First-principles data

## Ga-III (I4/mmm)
HISS results
density of states within about 0.2 eV of the Fermi level: 0.305 states/eV per atom
mean Fermi velocity: 20.16 10⁵ m/s

## LaNi₃Rh₂ (Cmmm, #65)
DFT-LDA results
density of states within about 0.2 eV of the Fermi level: 1.091 states/eV per atom

## CaAuZn₂Si (I4mm, #107), uniaxial strain ε = -3.6% along [100]
HSE results
density of states within about 0.2 eV of the Fermi level: 0.293 states/eV per atom
energy relative to the unstrained cell: 8.433 meV/atom
uniaxial stress, positive in tension: -3.698 GPa

## Cu₃Ga₂ (C2/m, #12)
WC results
density of states within about 0.2 eV of the Fermi level: 0.266 states/eV per atom

## ZrTe (Pnma), on the lattice of TiTe
TPSS results
density of states within about 0.2 eV of the Fermi level: 0.486 states/eV per atom

## BaCu2Al3 (P6/mmm)
DFT-LDA results
density of states within about 0.2 eV of the Fermi level: 0.394 states/eV per atom

## ScAgCuIn (F-43m)
HSE results
density of states within about 0.2 eV of the Fermi level: 0.286 states/eV per atom
mean Fermi velocity: 7.700 10⁵ m/s

## Ti₂CuAg₃ (P-6m2, #187), ε_biax = +1.5% in the (11-20) plane, all other strains zero
GGA-PBEsol results
density of states within about 0.2 eV of the Fermi level: 0.777 states/eV per atom
energy relative to the unstrained cell: 6.496 meV/atom
mean in-plane stress, positive in tension: 4.238 GPa

## TiRu₂ (P-6m2, #187)
DFT-LDA results
density of states within about 0.2 eV of the Fermi level: 1.190 states/eV per atom

## MgPb₂Sn₂S₅ (R3m, #160)
DFT-LDA results
density of states within about 0.2 eV of the Fermi level: 0.022 states/eV per atom

## VIr₂Rh (P4/mmm, #123), ε_biax = +2% in the (110) plane, all other strains zero
r²SCAN+SOC results
density of states within about 0.2 eV of the Fermi level: 0.526 states/eV per atom
mean Fermi velocity: 4.787 10⁵ m/s
energy relative to the unstrained cell: 25.50 meV/atom
mean in-plane stress, positive in tension: 14.13 GPa

## WCu2 (P6/mmm), on the lattice of TiCu2
BEEF-vdW results
density of states within about 0.2 eV of the Fermi level: 1.020 states/eV per atom